{"formula": "ZrN", "sg": "Fm-3m", "case": "dissolved Os, rich limits set by the pure elements or spontaneous vacancies, ignoring other compounds", "xc": "optB86b-vdW on r2SCAN geometries", "remark": "the same calculation in r2SCAN missed its lab check", "equilibrium activation energy Q for diffusion via N vacancies in the Zr-rich limit, measured from its lowest-energy site [eV]": 3.19, "activation energy for N-vacancy-mediated diffusion at equilibrium under N-rich conditions, referenced to the most stable site [eV]": 10.64}
{"formula": "bixbyite indium(III) oxide", "case": "substitutional magnesium on the indium site complexed with substitutional molybdenum on the indium site, q = +2, In sites with In–O = 2.18 Å (×6) and In–O = 2.13–2.23 Å (×6), respectively", "xc": "r²SCAN", "remark": "such values missed their lab check, which had only other elements", "initial-state shift in In 3d core-electron binding energy (ΔCEBE) from its perfect-crystal value, for a single atom 2.9 Å from the defect center [eV]": 0.74, "initial-state shift in In 3d core-electron binding energy (ΔCEBE) from its perfect-crystal value, for a single atom 3.6 Å from the defect center [eV]": 0.83, "initial-state shift in In 3d core-electron binding energy (ΔCEBE) from its perfect-crystal value, for a single atom 4.0 Å from the defect center [eV]": 0.88, "initial-state shift in In 3d core-electron binding energy (ΔCEBE) from its perfect-crystal value, for a single atom 4.3 Å from the defect center [eV]": 0.34, "initial-state shift in In 3d core-electron binding energy (ΔCEBE) from its perfect-crystal value, for a single atom 4.4 Å from the defect center [eV]": 0.35, "initial-state shift in In 3d core-electron binding energy (ΔCEBE) from its perfect-crystal value, for a single atom 4.9 Å from the defect center [eV]": 0.27}
{"formula": "bare (001) face of tetragonal-phase SrTiO3, terminated by a SrO plane", "case": "etch step CF3I(g) → CF3 (on 1 O and 2 Sr) + I (on 2 Sr), with the surface's Ti-O, Sr-O and Sr-O parted (CF3I breaking its C-I bond), in-plane supercell area: 1.21 nm2", "xc": "HSE06-D3(BJ)//r2SCAN+rVV10", "remark": "not checked against measurements", "adsorption energy before reaction (negative if bound) [eV]": -1.08, "E(product) − E(separated reactants) [eV]": -3.96}
{"formula": "defect complex V_O + 2 H near the heterointerface of a monoclinic HfO2(001) film on amorphous SiO2", "case": "at a depth of 0.2 Å in monoclinic HfO2 from interface 1", "xc": "TASK", "remark": "one site in one model; a nearby site is lower; a lower state of another sort isn't counted; includes a wider rearrangement of the stack; the same calculation in HSE06 missed its lab check", "trap energy above the monoclinic HfO2 valence band, +2/0 transition [eV]": 3.27}
{"formula": "H loss from SiH3Cl* to give SiH2Cl* and H* on the Si-terminated (10-12) facet of NbSi2 already carrying 16.3 F adatoms per nm²", "case": "periodic surface cell of 1.53 square nanometres", "xc": "harmonic transition-state theory on RPBE//rev-vdW-DF2", "remark": "the surface itself rearranges; an adsorbed state may be short-lived; the layer rearranges into a higher form than its reference, and a lower one may exist; the layer has a lower arrangement that the search missed; the layer rearranges into a lower form than its reference; may include a further rebuilding of the surface; only an estimate, as no saddle converged; may be too fast, as any rise to the separated fragments isn't counted", "log10 of the reverse rate constant in s⁻¹ at 300 °C, per site at unit coverages": 7.8}
{"formula": "SiHCH3* → SiCH3* + H* on the Sc/Si-terminated ScSi(010) surface (lattice constants c < a < b)", "xc": "harmonic transition-state theory on rev-vdW-DF2", "remark": "this method missed its lab check on barriers", "log₁₀ of the forward rate constant kf (s⁻¹) at 200 °C": 8.7, "log₁₀ of the forward rate constant kf (s⁻¹) at 300 °C": 9.4, "log₁₀ of the forward rate constant kf (s⁻¹) at 400 °C": 9.9, "log10 of the reverse rate constant in s⁻¹ at 300 °C, per site at unit coverages": 8.0}
{"formula": "Mo (molybdenum)", "sg": "No. 229", "case": "decohesion at a (100) layer of bismuth atoms substituting for molybdenum, Bi coverage 2.52 atoms nm⁻² or 1 per 4 primitive 1×1 cells, no net cell charge, cleavage through a 1.58 Å interlayer gap", "xc": "r2SCAN+rVV10 on r2SCAN geometries", "remark": "the same calculation in r2SCAN missed its lab check; r2SCAN probably overstates the clean faces' magnetism", "change in relaxed ideal work of fracture per Bi atom (energy at the new surface minus that in the bulk, negative if embrittling) [eV]": -4.49, "relative shift of the relaxed separation work from the pure-crystal value [%]": -24.2}
{"formula": "Si (silicon)", "case": "substitutional tin complexed with nickel in an interstitial position, total magnetic moment 1 μB for q = +1 and 0 μB for q = 0", "xc": "DD-r2SCAN", "remark": "the pair isn't bound at some charges; from an extrapolated curve; such barriers missed their lab check, and real ones can be far lower", "classical hole-capture energy barrier from the crossing of the configuration-coordinate curves, initial charge 0 [eV]": 0.00}
{"formula": "freestanding (001)-oriented ZrO2 thin film 6 cation layers thick, cut from the ferroelectric orthorhombic Pca2_1 phase", "case": "polar axis: c, substitution: O → NH, number per face per cell: 1, cell area: 27 Å², face labels: by as-cut polarization", "xc": "HSE06 on r2SCAN+rVV10 geometries", "remark": "not checked against measurements; the film left that phase as it relaxed, and what it became depends on the search; rough, as the bare film leaves this phase", "substitution energy relative to the clean slab, per O replaced by NH, with NH3 as reactant and H2O as by-product (negative if exothermic) [eV]": 1.108}
{"formula": "ZrSi2 (zirconium disilicide)", "sg": "No. 63", "case": "substitutional magnesium on the silicon site, most stable of the symmetry-inequivalent sites", "xc": "r²SCAN", "Bader charge on Mg [e]": 1.50, "Mg site moment, m(Mg) [μ_B]": 0, "trace of the relaxation volume tensor [Å3]": 5.5, "shortest Mg-Si interatomic distance [Å]": 2.67, "shortest Mg-Zr interatomic distance [Å]": 2.92}
{"formula": "monoclinic (P21/c) HfO2 with Ba on 6.25% of the cation sites and compensating vacancies on 3.12% of the O sites", "case": "clamped to the polar phase's (001) plane at 0% biaxial strain, in its own lowest orientation, one quasi-random Hf30Ba2O62 cell", "xc": "PBEsol", "remark": "not checked against measurements", "energy relative to the polar orthorhombic Pca2_1 film [meV per formula unit]": 9.9}
{"formula": "amorphous SiO2 with 4.1 Si-CH3 groups/nm²", "case": "Hf atom (in C12H28HfO4; bonded to 4 O, and to O of the surface) of reacted Hf(OiPr)4 (split into C9H21HfO3 (on O) and C3H7O (on Si)), surface concentration Γ = 0.34 nm⁻²", "xc": "HSE06 ΔSCF on r2SCAN+rVV10 geometries", "remark": "not checked against measurements; one small patch, and a learned potential made the glass; other products may be lower; less sure for a transition metal in a compound", "core-level Hf 4f7/2 binding-energy shift (relative to Hf bonded to 4 O in gaseous Hf(OiPr)4) [eV]": 0.03}
{"formula": "the gas-phase insertion MoHCp(CO)3 + SiF2 → Mo(SiHF2)Cp(CO)3", "xc": "ωB97M-V//ωB97X-D3(BJ)", "remark": "this method missed its lab check on transition metals' reaction enthalpies", "298 K reaction enthalpy [kJ mol⁻¹]": -173.5, "reaction Gibbs free energy (T = 100 °C, p = 1 bar) [kJ mol⁻¹]": -104.5, "reaction Gibbs free energy (T = 200 °C, p = 1 bar) [kJ mol⁻¹]": -85.5, "reaction Gibbs free energy (T = 300 °C, p = 1 bar) [kJ mol⁻¹]": -66.5, "reaction Gibbs free energy (T = 400 °C, p = 1 bar) [kJ mol⁻¹]": -47.6}
{"formula": "boron and lutetium co-doped AlN, rocksalt phase, at 4.17% and 4.17% of the cation sites, respectively", "case": "zero external stress, random alloy modelled by one Al44B2Lu2N48 SQS", "xc": "r2SCAN+rVV10", "remark": "this method missed its lab check", "relative energy (wurtzite phase = 0) [meV per formula unit]": 339.5}
{"formula": "phosphosilicate glass with one P to eight Si (modelled as Si32P4O74)", "case": "reaction P=O + H2 → P(H)-OH of one molecule with one P=O bond, at one 1.46 Å bond picked for a low transition state, with the attacked P bonded to 4 O, and the double bond's O to 1 P, in the product", "xc": "r2SCAN+rVV10", "remark": "the glass is a bond-switching model", "attacked-P to double-bond-O distance [Å]": 1.70, "P–H distance (attacked atom to the molecule's attacking atom) [Å]": 1.40, "distance between the molecule's attacking and transferred hydrogen atoms [Å]": 2.18, "O–H distance for the double-bonded O and the transferred H [Å]": 0.97}
{"formula": "amorphous InGaZnO_x (In/Ga/Zn molar ratio 1/4/1)", "case": "Zn atom (bonded to 4 O at 1.94 to 2.01 Å), quenched structure 8, no defects", "xc": "LAK on r2SCAN geometries", "remark": "such values missed their lab check; a learned potential made the glass", "⁶⁷Zn quadrupole coupling constant (C_Q) [MHz]": 14.8}
{"formula": "step Al(CH3)3* → Al(CH3)2* + CH3* on the (001) surface of η2-CuAl (b < c < a) with Al/Cu termination", "xc": "r2SCAN+rVV10//rev-vdW-DF2", "remark": "the same calculation in rev-vdW-DF2 missed its lab check", "activation barrier relative to the adsorbed reactant [eV]": 0.11, "apparent activation barrier, referenced to the gas-phase reactant [eV]": -1.40}
{"formula": "corundum (aluminum oxide)", "case": "substitutional carbon on the oxygen site, total magnetic moment 0 μB for q = +4 and 1 μB for q = +3", "xc": "HSE06", "remark": "it has rearranged away from the named sites; the same atoms are lower as another defect; an unsure charge correction; such values missed their lab check", "emission bandwidth at 0 K for electron capture by a center of charge +4 [eV]": 0.87}
{"formula": "H interstitial in an amorphous In-Al mixed oxide (In:Al = 2:1 by moles of metal)", "case": "12 sampled electron trap sites, EF at the CBM", "xc": "HSE06 (relaxed in HSE06)", "remark": "a learned potential made the glass; not checked against measurements", "fraction of sites for which q = +1 is the stable charge state [%]": 100}
{"formula": "monoclinic gallium(III) oxide", "case": "substitutional titanium on the gallium site complexed with a missing oxygen atom, 6 O around the Ga site (mean 2.00 Å) and 4 Ga around the O site (mean 2.01 Å), M = 0 μ_B for charge +3, 1 μ_B for charge +2", "xc": "DD-r2SCAN", "remark": "one charge is never the lowest (negative U); the pair isn't bound at some charges", "generalized coordinate change ΔQ, charge states +3/+2 [amu^½ Å]": 1.69, "peak atomic displacement for the +3/+2 charge-state pair [Å]": 0.13}
{"formula": "GaAl3P4", "sg": "No. 215", "case": "substitutional bismuth on the gallium site, ordered alloy", "xc": "r2SCAN with HSE06 band edges", "remark": "such peaks were too low in GaN", "luminescence peak if a centre of charge 0 captures a hole radiatively [eV]": 1.06}
{"formula": "zeta-niobium(V) oxide", "case": "iron in an interstitial position", "xc": "r2SCAN with HSE06 band edges", "remark": "a lower state may be missing", "E_ZPL (hole capture, initial charge +2) [eV]": 2.65, "Franck–Condon relaxation energy on hole trapping by the +2 charge state [eV]": 0.97, "average phonon energy ⟨ħω⟩ for hole trapping at a defect of charge +2 [meV]": 61, "lower bound on the Huang–Rhys factor S for hole capture in charge state +2": 15.9, "classical hole capture barrier (q = +2) [eV]": 0.73, "photoluminescence linewidth at room temperature for recombination of a valence-band hole with the defect in charge state +2 [eV]": 0.63}
{"formula": "amorphous InGaZnO_x (In/Ga/Zn molar ratio 10/1/1)", "case": "In atom (neighbours O at 2.10, 2.16, 2.17 and 2.36 Å; H at 1.85 Å; nearest metal Zn at 2.96 Å; 1.85 Å from the defect) at an O vacancy with one H 3.6 Å away (charge -1; as H on metal; the missing O was bonded to 3 In and 1 Zn; the metals nearest to the vacant site are In at 1.7 Å, In at 2.0 Å, In at 2.3 Å, In at 3.5 Å and In at 3.9 Å)", "xc": "HSE06 ΔSCF on r2SCAN geometries", "remark": "not checked against measurements; a learned potential made the glass; it may ionize in a larger cell; metals trap two of the electrons, and in HSE06 such forms are almost never as stable as charge +1; without the cell's charged background, about 0.2 eV higher per unit of positive charge", "ΔBE(In 3d) relative to the In mean in the defect-free film [eV]": 0.19}
{"formula": "β-Si3N4(0001) slab with 6.0 NH2 and 6.0 NH surface sites per nm²", "case": "reaction N-H* + N-Si(NH2)3* → (N)2Si(NH2)2* + NH3 (condensation; following N-H* + SiCl4 → N-SiCl3* + HCl and then N-SiCl3* + NH3 → N-SiCl2(NH2)* + HCl and then N-SiCl2(NH2)* + NH3 → N-SiCl(NH2)2* + HCl and then N-SiCl(NH2)2* + NH3 → N-Si(NH2)3* + HCl; the grafted Si is bonded to one NH of the surface), computational cell spanning 1.50 nm^2", "xc": "HSE06-D3(BJ)//r2SCAN+rVV10 with a ωB97M-V cluster correction", "remark": "not checked against measurements; a higher saddle may lie on the way; the by-product is still bonded", "reverse activation energy relative to the adsorbed products [eV]": 0.43}
{"formula": "amorphous SiO2 on amorphous InGaZnO4", "case": "In atom (bonded to 5 O at 1.96 to 2.47 Å; 5.2 Å from the defect's centre; 0.3 Å into the amorphous SiO2 from the interface) at an O vacancy with added N (charge +5; 0.9 Å into the amorphous InGaZnO4 from the interface) in a stack", "xc": "PBEsol ΔSCF on HSE06 geometries", "remark": "atoms' shifts narrowly missed their lab check; one small model of the interface; includes a wider rearrangement of the stack; an unsure alignment; atoms move off their sites; includes this model's interface dipole", "In 3d binding energy shift relative to the average inside the defect-free amorphous InGaZnO4 [eV]": 1.24, "initial-state part of ΔEB(In 3d) w.r.t. the mean EB of interior sites in amorphous InGaZnO4 with the defect absent [eV]": 1.05, "core-hole relaxation contribution to the In 3d chemical shift vs. the defect-free a-InGaZnO4 interior average [eV]": 0.19}
{"formula": "rearranged form of bare monoclinic HfO2(001), then modified (added HCl: 5.7 per nm²)", "case": "recoil ejection of HfCl2 from the surface, HfCl2 kicked as a unit along the outward surface normal, shared ligands included, bound by 5 Hf-O and 1 Cl-Hf bonds, Hf 2.20 Å below the topmost atom, 1.06 nm² supercell, T = 0 K", "xc": "r2SCAN molecular dynamics", "remark": "not checked against measurements; may be off, as the trajectory didn't conserve energy well", "est. post-escape outward K.E. of HfCl2(OH)2 (recoil energy 10.75 eV) [eV]": 0.28}
{"formula": "InGaZnO4 (IGZO)", "sg": "No. 10", "case": "substitutional manganese on the gallium site, Ga and Zn ordered in rows, charge -1, spin 5/2, about Cs symmetry, nucleus: Ga with 5 O at 1.84 to 2.22 Å, 3.33 Å from the atom with the most spin, mean of 2 alike", "xc": "DD-PBE0 on HSE06 geometries", "Voronoi spin population of the atom [electrons]": 0.005}
{"formula": "gaseous RhFCl", "case": "name: chlorofluororhodium", "xc": "binary-encounter-Bethe (BEB) theory on G0W0 levels//ωB97X-D3(BJ)", "remark": "not checked against measurements", "electron-impact total ionization cross section (TICS) at 12 eV [Å²]": 0.174, "electron-impact total ionization cross section (TICS) at 15 eV [Å²]": 1.26, "electron-impact total ionization cross section (TICS) at 20 eV [Å²]": 3.44, "electron-impact total ionization cross section (TICS) at 30 eV [Å²]": 6.44, "electron-impact total ionization cross section (TICS) at 50 eV [Å²]": 9.04, "electron-impact total ionization cross section (TICS) at 70 eV [Å²]": 9.79}
{"formula": "Al(C2H5)2F(ads) on NiAl(100) with Al termination", "xc": "r2SCAN+rVV10//rev-vdW-DF2", "remark": "the same calculation in rev-vdW-DF2 missed its lab check; some starts fell apart, so it may be short-lived", "adsorption energy, with more negative values meaning stronger binding [eV]": -2.43, "energy of formation from Al(s), CH4(g), HF(g) and H2(g) [eV]": -0.61}
{"formula": "gas-phase dissociative ionization e⁻ + Cr(CO)5(NCMe) → Cr(CO)5 + MeCN⁺ + 2 e⁻", "case": "NCMe: acetonitrile", "xc": "PBE0-D3(BJ)//ωB97X-D3(BJ)", "remark": "not checked against measurements", "thermochemical threshold at 0 K [eV]": 13.12}
{"formula": "3C-silicon carbide", "sg": "No. 216", "case": "substitutional copper on the silicon site, total magnetic moment 3 μB for q = 0 and 2 μB for q = -1", "xc": "HISS", "remark": "the spin is unsure; such values missed their lab check", "relaxation energy in charge state 0, from the equilibrium geometry of charge state -1 [eV]": 0.30, "mean number of phonons emitted (Huang–Rhys factor) on relaxing in charge state 0 from the charge -1 geometry": 5.5, "ħΩ (charge 0, 0/-1 configuration coordinate) [meV]": 46, "relaxation energy in charge state -1, from the equilibrium geometry of charge state 0 [eV]": 0.30, "mean number of phonons emitted (Huang–Rhys factor) on relaxing in charge state -1 from the charge 0 geometry": 5.2, "ħΩ (charge -1, 0/-1 configuration coordinate) [meV]": 48}
{"formula": "GaP (gallium phosphide)", "case": "substitutional tellurium on the phosphorus site complexed with a missing gallium atom, most favourable atomic arrangement for each defect charge", "xc": "r²SCAN", "remark": "not checked against measurements", "lowest eigenvalue of the elastic dipole tensor in charge state -1, with the Fermi level at the VBM (positive for lattice expansion) [eV]": -3.0, "intermediate principal value of the force dipole tensor (elastic dipole, positive for dilation of the crystal) in the -1 charge state, EF at the valence band top [eV]": 0.9, "highest elastic dipole principal value for the defect with charge -1, Fermi level at the top of the valence band (expansion positive) [eV]": 3.5}